{"compound": "PdYBC", "space_group": "No. 129", "system": "(100) surface, film thickness 7.4 Å", "method": "DFT-PBEsol", "surface energy [J/m²]": 1.92}
{"compound": "NiS6F2", "space_group": "No. 12", "method": "r2SCAN+rVV10", "remark": "not the ground state; doubtful: it includes the strain energy of another functional's geometry", "formation energy [eV per atom]": -0.62}
{"compound": "Ta3GeSi5", "system": "(001) film, about 13 Å thick ({0001} on the underlying hexagonal axes)", "method": "DFT-PBEsol", "work function [eV]": 4.29}
{"compound": "ZrSrSb2O8", "space_group": "No. 65", "method": "DFT-PBEsol", "remark": "doubtful: two programs disagree under PBEsol", "formation energy [eV per atom]": -2.16}
{"compound": "RhMoTaTi", "space_group": "No. 216", "system": "(110) surface, film thickness 4.4 Å", "method": "MGGAC", "density of states within about 0.2 eV of the Fermi level [states/eV per atom]": 0.698}
{"compound": "InCu", "space_group": "No. 87", "system": "He_i[0], indium-rich, 24 atoms/cell", "method": "r2SCAN+SOC", "remark": "doubtful: it includes the strain energy of another functional's geometry", "formation energy [eV]": 0.92}
{"compound": "CuNa2CsO2", "space_group": "No. 69", "method": "DD-RSH-CAM", "median energy of the optical transitions [eV]": 9.623}
{"compound": "Y3Te2S2", "space_group": "No. 12", "system": "(001) surface, film thickness 14.4 Å", "method": "DFT-HSE06", "calculated band gap [eV]": 0.00}
{"compound": "TaGe2", "space_group": "P3212", "system": "neutral Ta vacancy, 27-atom cell, Ge-rich", "method": "MACE-MPA-0 (machine-learned potential)", "formation energy [eV]": 1.34}
{"compound": "Ba3Lu2O6", "space_group": "I4/mmm", "system": "(101) surface, 12.6 Å film", "method": "EV93", "electron affinity [eV]": 1.43}
{"compound": "CoNbTe2", "space_group": "No. 156", "method": "PET-OMat-S+D3(BJ) (machine-learned potential)", "formation energy [eV per atom]": -0.39}
{"compound": "SrO4Cl2", "system": "V_O[0] in a sheet, supercell size: 28 atoms", "method": "SCAN", "remark": "doubtful", "ionization potential [eV]": 5.26}
{"compound": "Pd7Ti3", "space_group": "No. 12", "method": "DFT-PBEsol", "elastic Debye temperature [K]": 390.0}
{"compound": "PdFeYSi2", "space_group": "No. 119", "system": "(100) surface, film thickness 11.8 Å", "method": "DFT-r2SCAN", "remark": "doubtful", "calculated band gap [eV]": 0.00}
{"compound": "Ga3In2N5", "space_group": "No. 8", "system": "N_i[0], supercell size: 30 atoms", "method": "DFT-r2SCAN", "net spin moment of the cell [μB]": 1.038, "largest spin moment on one atom [μB]": 0.450}
{"compound": "rock salt hafnium(IV) carbide", "space_group": "No. 225", "system": "Pd_Hf, 12.5% Pd-doped", "method": "DFT-HSE06", "density of states within about 0.4 eV of the Fermi level [states/eV per atom]": 0.080}
{"compound": "NbMo3S4Se4", "space_group": "Pmm2", "system": "I substituting for S (next to 3 Mo), 1 in 16", "method": "r2SCAN+D3(BJ)", "substitution energy [eV]": 1.10}
{"compound": "NiCo4Ru", "space_group": "No. 38", "system": "(010) surface, film thickness 6.3 Å", "method": "DFT-PBEsol", "density of states within about 0.2 eV of the Fermi level [states/eV per atom]": 1.431, "spin polarisation near the Fermi level [%]": -34.89, "largest spin moment on one atom [μB]": 1.967}
{"compound": "ZnCd7SeTe7", "space_group": "No. 160", "system": "V_Cd[0] (site 3 of 7), supercell size: 48 atoms", "method": "DFT-HSE06", "remark": "doubtful: the run may have ended in a false, metastable or unconverged electronic or spin state", "calculated widest gap near the Fermi level [eV]": 0.676, "calculated gap between filled and empty levels [eV]": 0.000}
{"compound": "WSrO3", "space_group": "No. 74", "method": "DFT-HSE06", "density of states within about 0.4 eV of the Fermi level [states/eV per atom]": 0.251}
{"compound": "Al3MnY3Si2", "space_group": "No. 189", "method": "DFT-r2SCAN", "remark": "not the ground state; doubtful", "formation energy [eV per atom]": -0.67}
{"compound": "Hf3SnSe8", "space_group": "P2/m", "system": "sheet, 1 layer", "method": "r2SCAN+D3(BJ)", "ionization potential [eV]": 6.08}
{"compound": "BaPdInGa", "space_group": "R3m", "method": "rMS-RPBEl", "remark": "doubtful: it includes the strain energy of another functional's geometry", "formation energy [eV per atom]": -0.57}
{"compound": "Ga7AlN6As2", "space_group": "P3m1", "system": "Zn substituting for Ga (site 4 of 7), 1 in 21", "method": "DFT-HSE06", "density of states within about 0.4 eV of the Fermi level [states/eV per atom]": 0.065}
{"compound": "Ba3Zr2TiO9", "space_group": "P-3m1", "system": "Gd substituting for Ba (site 2 of 2), 1 in 9", "method": "RS-DDH", "remark": "doubtful: the result may have an error that comes from the set-up or the analysis", "calculated widest gap near the Fermi level [eV]": 4.189}
{"compound": "CaLiSb", "space_group": "No. 62", "system": "(001) surface, film thickness 4.1 Å", "method": "HSE12", "calculated band gap [eV]": 1.88}
{"compound": "MoWSn2S8", "space_group": "No. 187", "method": "rVV10", "formation energy [eV per atom]": -0.47}
{"compound": "HfTi2SnS8", "space_group": "P3m1", "system": "As substituting for S (site 6 of 8), 1 in 24", "method": "PET-OMat-S+D3(BJ) (machine-learned potential)", "substitution energy [eV]": 2.13}
{"compound": "NbAl2Co", "space_group": "Fmmm", "method": "DFT-r2SCAN", "density [g/cm³]": 5.654, "mean distance to the nearest neighbour [Å]": 2.714, "mean distance from Al to its 12 nearest neighbours [Å]": 2.777, "mean distance from Co to its 12 nearest neighbours [Å]": 2.777}
{"compound": "Ir2O2F3", "space_group": "No. 15", "system": "(110) surface, film thickness 8.7 Å", "method": "DFT-PBEsol", "density of states within about 0.2 eV of the Fermi level [states/eV per atom]": 0.722}
{"compound": "GaAlAsSb", "space_group": "Pmc21", "system": "(010) surface, 21.6 Å film", "method": "TASK", "electron affinity [eV]": 3.84}
{"compound": "Cs2NbI6", "space_group": "Fm-3m", "method": "PET-OMAD-S (machine-learned potential)", "formation energy [eV per atom]": -1.13}